DFT results

Fe5GaAl4 (No. 123); PBEsol; C13 149.1 GPa; C33 276.6 GPa; C44 151.4 GPa; highest spin magnetic moment among all atomic sites 0.806 μB; Poisson's ratio (Voigt–Reuss–Hill average) 0.264; v_L (polycrystal) 7.125 km/s
Mg2LaAs2, (10-11)-oriented film, roughly 10 angstroms thick, using the ordered phase's crystallographic axes, outermost arsenic atoms replaced by antimony; HSE06; density of states within about 0.2 eV of the Fermi energy 0.421 states/eV per atom
tetragonal SrHfO3 (I4/mcm), Cd substituting for Hf, 1 in 6; HSE06; computed largest energy gap near the Fermi level 4.513 eV; computed HOMO-LUMO energy gap ΔE_HL 0.000 eV; total magnetic moment per cell 2 μB; highest spin magnetic moment among all atomic sites 0.351 μB; vs experimental value: undoped SrHfO3 (cubic perovskite, Pm-3m): band gap = 6.1 eV
CaCu2Al (No. 194), neutral antisite Cu on the Al sublattice (Cu_Al), supercell size: 32 atoms, reference: pure elements; HSE06 (remark: doubtful: it includes the strain energy of another functional's geometry); ΔE_f 0.81 eV
CoZnSn (No. 40); LDA (remark: doubtful: it includes the strain energy of another functional's geometry); formation energy per atom 0.00 eV/atom
Ni4Ag5 (No. 139); HSE06; computed bandgap energy 0.00 eV
Ba3Sr2Ca (Cmmm), (100) surface, 9.9 Å film; PBEsol; surface energy σ 0.40 J/m²
CoNiInSb (No. 4); WC; density of states within about 0.2 eV of the Fermi energy 0.623 states/eV per atom
ScPdSi (Pnma), (001) surface, 14.9 Å film; HSE06 (remark: doubtful: it includes the strain energy of another functional's geometry); surface energy σ 1.95 J/m²
Y2Ni2Sn (No. 127), (100) slab, 3.6 Å thick layer; r²SCAN; density of states within about 0.2 eV of the Fermi energy 0.724 states/eV per atom
Sc4TiAs5, (100)-oriented film, slab thickness ca. 8 Å, Miller indices {310} in the underlying cubic lattice, Lu substitution at the outermost Sc positions; HSE06; computed bandgap energy 0.00 eV
InGa2AlP4 (No. 82), Sn substitutional on Al (Sn_Al), 1/5 substitution; vdW-DF-C09 (remark: doubtful: it includes the strain energy of another functional's geometry); energy of substitution 2.19 eV
ZrMoS2Te2 (No. 156), neutral S vacancy (V_S) (next to 3 Mo), supercell size: 24 atoms, reference: pure elements; HSE06 (remark: doubtful: it includes the strain energy of another functional's geometry); ΔE_f 3.33 eV
CoTeBr (No. 12), 2D sheet, 3-layer stack; rVV10; computed bandgap energy 0.44 eV
Ti4MoC4N (No. 166), Ru substitutional on Mo (Ru_Mo), 1/4 substitution; r²SCAN; density of states within about 0.4 eV of the Fermi energy 0.290 states/eV per atom
MgZn3Ga2P2N8 (No. 1); HSE06; volume 10.7 Å³ per atom